Calculated properties

Task: estimate the rev-vdW-DF2 result for SiBr3Cl adsorbed on Si-terminated ZrSi2(021) (axes c < a < b) (remark: this method missed its lab check on binding energies).
Answer: harmonic ΔG_ads at 200 °C, 10 Pa 0.82 eV, harmonic ΔG_ads at 300 °C, 10 Pa 1.08 eV and harmonic ΔG_ads at 400 °C, 10 Pa 1.34 eV

Q: What does optB88-vdW//rev-vdW-DF2 give for Ru(hfac)2(CO)2 adsorbed on Ru(0001) (hfac: hexafluoroacetylacetonate) (remark: the same calculation in rev-vdW-DF2 missed its lab check on binding energies)?
A: The harmonic ΔG_ads at 200 °C, 10 Pa is -1.89 eV, the harmonic ΔG_ads at 300 °C, 10 Pa is -1.53 eV and the harmonic ΔG_ads at 400 °C, 10 Pa is -1.19 eV.

Q: What does rev-vdW-DF2 give for MoCl5 on β-Mo2N(001) with both Mo and N atoms in the terminating layer (remark: this method missed its lab check on binding energies)?
A: The harmonic ΔG_ads at 200 °C, 10 Pa is -5.19 eV, the harmonic ΔG_ads at 300 °C, 10 Pa is -4.88 eV and the harmonic ΔG_ads at 400 °C, 10 Pa is -4.58 eV.

Task: estimate the rev-vdW-DF2 result for HCl on Cu(111) (remark: this method missed its lab check on binding energies).
Answer: harmonic ΔG_ads at 200 °C, 10 Pa 0.71 eV, harmonic ΔG_ads at 300 °C, 10 Pa 0.89 eV and harmonic ΔG_ads at 400 °C, 10 Pa 1.07 eV

Task: estimate the optB88-vdW//rev-vdW-DF2 result for CH2NH(ads) on Si-terminated MoSi2(112), tetragonal phase (remark: the same calculation in rev-vdW-DF2 missed its lab check on binding energies).
Answer: harmonic ΔG_ads at 200 °C, 10 Pa -0.43 eV, harmonic ΔG_ads at 300 °C, 10 Pa -0.17 eV and harmonic ΔG_ads at 400 °C, 10 Pa 0.10 eV

Q: What does optB88-vdW//rev-vdW-DF2 give for MoOF on Mo(110) (remark: the same calculation in rev-vdW-DF2 missed its lab check on binding energies)?
A: The harmonic ΔG_ads at 200 °C, 10 Pa is -4.11 eV, the harmonic ΔG_ads at 300 °C, 10 Pa is -3.82 eV and the harmonic ΔG_ads at 400 °C, 10 Pa is -3.54 eV.

Task: estimate the r2SCAN+rVV10//rev-vdW-DF2 result for Ni(iPr-dad)2 adsorbed on Ni/Si-terminated NiSi(111) (iPr-dad: 1,4-diisopropyl-1,4-diazabutadiene) (remark: the same calculation in rev-vdW-DF2 missed its lab check on binding energies).
Answer: harmonic ΔG_ads at 200 °C, 10 Pa -0.45 eV, harmonic ΔG_ads at 300 °C, 10 Pa -0.11 eV and harmonic ΔG_ads at 400 °C, 10 Pa 0.22 eV

Q: What does RPBE//rev-vdW-DF2 give for C6H6 adsorbed on Rh(211) (remark: the same calculation in rev-vdW-DF2 missed its lab check on binding energies)?
A: The harmonic ΔG_ads at 200 °C, 10 Pa is 0.30 eV, the harmonic ΔG_ads at 300 °C, 10 Pa is 0.57 eV and the harmonic ΔG_ads at 400 °C, 10 Pa is 0.83 eV.

Task: estimate the optB88-vdW//rev-vdW-DF2 result for Ru(tmm)(CO)3 adsorbed on Al-terminated RuAl(100) (tmm: trimethylenemethane) (remark: the same calculation in rev-vdW-DF2 missed its lab check on binding energies).
Answer: harmonic ΔG_ads at 200 °C, 10 Pa -0.35 eV, harmonic ΔG_ads at 300 °C, 10 Pa -0.07 eV and harmonic ΔG_ads at 400 °C, 10 Pa 0.21 eV

Q: What does rev-vdW-DF2 give for CH3 adsorbed on the Al/Sc termination of Al3Sc(111) (remark: this method missed its lab check on binding energies)?
A: The harmonic ΔG_ads at 200 °C, 10 Pa is -0.94 eV, the harmonic ΔG_ads at 300 °C, 10 Pa is -0.70 eV and the harmonic ΔG_ads at 400 °C, 10 Pa is -0.46 eV.

Q: What does r2SCAN+rVV10//rev-vdW-DF2 give for NbBr3(ads) on NbSi2(10-12) with Si termination (remark: the same calculation in rev-vdW-DF2 missed its lab check on binding energies; the surface itself rearranges)?
A: The harmonic ΔG_ads at 200 °C, 10 Pa is -3.12 eV, the harmonic ΔG_ads at 300 °C, 10 Pa is -2.81 eV and the harmonic ΔG_ads at 400 °C, 10 Pa is -2.51 eV.

Q: What does optB88-vdW//rev-vdW-DF2 give for atomic I adsorbed on Al/Ir-terminated IrAl(110) (remark: the same calculation in rev-vdW-DF2 missed its lab check on binding energies)?
A: The harmonic ΔG_ads at 200 °C, 10 Pa is -1.85 eV, the harmonic ΔG_ads at 300 °C, 10 Pa is -1.65 eV and the harmonic ΔG_ads at 400 °C, 10 Pa is -1.44 eV.

Task: estimate the rev-vdW-DF2 result for F adatom on Co/Si-terminated CoSi(100) (remark: this method missed its lab check on binding energies).
Answer: harmonic ΔG_ads at 200 °C, 10 Pa -4.01 eV, harmonic ΔG_ads at 300 °C, 10 Pa -3.81 eV and harmonic ΔG_ads at 400 °C, 10 Pa -3.60 eV

Q: What does optB88-vdW//rev-vdW-DF2 give for the 1,3-cyclohexadiene/Ir(111) adsorption system (chd: 1,3-cyclohexadiene) (remark: the same calculation in rev-vdW-DF2 missed its lab check on binding energies)?
A: The harmonic ΔG_ads at 200 °C, 10 Pa is -0.96 eV, the harmonic ΔG_ads at 300 °C, 10 Pa is -0.67 eV and the harmonic ΔG_ads at 400 °C, 10 Pa is -0.37 eV.

Q: What does optB88-vdW//rev-vdW-DF2 give for HCl adsorbed on the Si-terminated C54 TiSi2(111) surface (remark: the same calculation in rev-vdW-DF2 missed its lab check on binding energies)?
A: The harmonic ΔG_ads at 200 °C, 10 Pa is 0.70 eV, the harmonic ΔG_ads at 300 °C, 10 Pa is 0.89 eV and the harmonic ΔG_ads at 400 °C, 10 Pa is 1.07 eV.

Q: What does optB88-vdW//rev-vdW-DF2 give for H2O adsorbed on Co/Si-terminated CoSi2(110) (remark: the same calculation in rev-vdW-DF2 missed its lab check on binding energies)?
A: The harmonic ΔG_ads at 200 °C, 10 Pa is 0.52 eV, the harmonic ΔG_ads at 300 °C, 10 Pa is 0.73 eV and the harmonic ΔG_ads at 400 °C, 10 Pa is 0.93 eV.